Simulation summary

Formula	Space group	Case	Method	Result
BaNb₄O₅F	P4/mmm, No. 123	-	Boltzmann equation in r²SCAN	share of the lattice thermal conductivity that is tunnelling between modes at 300 K by the Boltzmann equation in r2SCAN 2.30 %; mean width of the phonons, as a share of their frequency, at 300 K by the Boltzmann equation in r2SCAN 0.89 %
CaBe2Ge2-type SrPd₂Sb₂	-	(111) surface	r²SCAN	work function 4.02 eV
Ca₂Al₃Sn	R3̄m, No. 166	-	r²SCAN, for the best-conducting or the mean polarisation	energy of the lowest plasmon for the best-conducting or the mean polarisation 13.15 eV
LaPtIn	P-62m	-	Meep, on r²SCAN	contrast of the mask's dense lines 93.3 %; mask's difference in best focus between two pitches 13.1 nm
VO₂(M1)	P2₁/c, No. 14	-	r²SCAN+U	free path beyond which half of the heat is carried at 300 K by the Boltzmann equation in r2SCAN+U 4.5 nm; share of the heat-carrying phonons' scattering that is by four-phonon collisions at 300 K by the Boltzmann equation in r2SCAN+U 11.0 %
AgFe₂Mo₃O₁₂	P1̄, No. 2	-	r²SCAN+U	volume 14.3 Å³ per atom
LiMgP	P4̄3m, No. 215	(110) surface	r²SCAN	surface energy 0.78 J/m²
SnTe₃	P2₁/m, No. 11	(100) surface	r²SCAN+rVV10	surface energy 0.30 J/m²